Simulation summary

clean TiN (100) facet, tricarbonyl(2,3-dimethylbutadiene)ruthenium adsorbed, simulation cell cross-section 1.16 nm² | transition-state theory on r²SCAN+rVV10 (remark: not checked against measurements) | Arrhenius activation energy of molecular desorption at 250 °C: 1.75 eV | log10(A_des / s⁻¹) for molecular desorption at 250 °C: 20.4 | log10[k_des,mol (s⁻¹)] at 150 °C: -0.4 | log10[k_des,mol (s⁻¹)] at 250 °C: 3.6 | log10[k_des,mol (s⁻¹)] at 350 °C: 6.3 | log10[k_des,mol (s⁻¹)] at 450 °C: 8.2
Mo (110), bare, pyridine adsorbed, simulation cell cross-section 1.12 nm² | transition-state theory on rev-vdW-DF2//r²SCAN+rVV10 (remark: this method missed its lab check on desorption) | Arrhenius activation energy of molecular desorption at 250 °C: 2.88 eV | log10[k_des,mol (s⁻¹)] at 150 °C: -16.0 | log10[k_des,mol (s⁻¹)] at 250 °C: -9.4 | log10[k_des,mol (s⁻¹)] at 350 °C: -5.0 | log10[k_des,mol (s⁻¹)] at 450 °C: -1.8
amorphous TiO2 with 4.1 OH per 100 Å² of surface, bis(ethylcyclopentadienyl)ruthenium adsorbed, simulation cell cross-section 1.46 nm² | transition-state theory on optB88-vdW//r²SCAN+rVV10 (remark: not checked against measurements; one patch of a glass that a learned potential made) | Arrhenius activation energy of molecular desorption at 250 °C: 1.33 eV | log10[k_des,mol (s⁻¹)] at 150 °C: 1.7 | log10[k_des,mol (s⁻¹)] at 250 °C: 4.8 | log10[k_des,mol (s⁻¹)] at 350 °C: 6.8 | log10[k_des,mol (s⁻¹)] at 450 °C: 8.3
amorphous Al2O3 with 7.2 OH per 100 Å² of surface, isopropoxodimethylaluminium adsorbed on a full inhibitor layer of acetic acid (bound by AcOH + OH* → C2H3O2* + H2O; 5.4 per nm²), less one molecule per cell,, simulation cell cross-section 1.11 nm² | transition-state theory on r²SCAN+rVV10 (remark: not checked against measurements; one patch of a glass that a learned potential made; the reference layer relaxed to a lower form; the slab has a lower form; with estimated vibrations) | Arrhenius activation energy of molecular desorption at 250 °C: 1.65 eV | log10(A_des / s⁻¹) for molecular desorption at 250 °C: 21.5 | log10[k_des,mol (s⁻¹)] at 150 °C: 1.8 | log10[k_des,mol (s⁻¹)] at 250 °C: 5.6 | log10[k_des,mol (s⁻¹)] at 350 °C: 8.1
methylated a-SiO2 (SiOCH model) with 2.8 Si-CH3 and 1.4 OH per nm², aniline adsorbed, simulation cell cross-section 1.45 nm² | transition-state theory on rev-vdW-DF2//r²SCAN+rVV10 (remark: not checked against measurements; one patch of a glass that a learned potential made; the slab may have a lower form) | Arrhenius activation energy of molecular desorption at 250 °C: 0.80 eV | log10[k_des,mol (s⁻¹)] at 150 °C: 8.1 | log10[k_des,mol (s⁻¹)] at 250 °C: 9.9 | log10[k_des,mol (s⁻¹)] at 350 °C: 11.1 | log10[k_des,mol (s⁻¹)] at 450 °C: 12.0
amorphous HfO2 with 6.7 OH per nm², butyltrihydroxysilane adsorbed, 1.19 nm² cell | transition-state theory on ωB97M-V//r²SCAN+rVV10 (remark: not checked against measurements; one patch of a glass that a learned potential made) | Arrhenius activation energy of molecular desorption at 250 °C: 1.88 eV | log10[k_des,mol (s⁻¹)] at 150 °C: -1.9 | log10[k_des,mol (s⁻¹)] at 250 °C: 2.4 | log10[k_des,mol (s⁻¹)] at 350 °C: 5.3 | log10[k_des,mol (s⁻¹)] at 450 °C: 7.4
W (110), bare, MoOCl4 adsorbed on a full inhibitor layer of (dimethylamino)trimethylsilane (bound by SiMe3(NMe2) → SiC5H14N* + ½ H2; 2.0 per nm²), simulation cell cross-section 1.48 nm² | transition-state theory on r²SCAN+rVV10 (remark: not checked against measurements; the inhibitors move aside, over an unknown barrier; with estimated vibrations) | Arrhenius activation energy of molecular desorption at 400 °C: 4.61 eV | log10(A_des / s⁻¹) for molecular desorption at 400 °C: 18.0 | log10[k_des,mol (s⁻¹)] at 250 °C: -26.4 | log10[k_des,mol (s⁻¹)] at 400 °C: -16.5 | log10[k_des,mol (s⁻¹)] at 550 °C: -10.3
Ru (0001), bare, HfCl4 adsorbed on a full inhibitor layer of C6H6 (bound by C6H6 → C6H6*; 2.5 per nm²), less one molecule per cell,, simulation cell cross-section 1.57 nm² | transition-state theory on rev-vdW-DF2//r²SCAN+rVV10 (remark: not checked against measurements; the inhibitors move aside, over an unknown barrier; with estimated vibrations) | Arrhenius activation energy of molecular desorption at 250 °C: 2.20 eV | log10[k_des,mol (s⁻¹)] at 150 °C: -9.3 | log10[k_des,mol (s⁻¹)] at 250 °C: -4.2 | log10[k_des,mol (s⁻¹)] at 350 °C: -0.8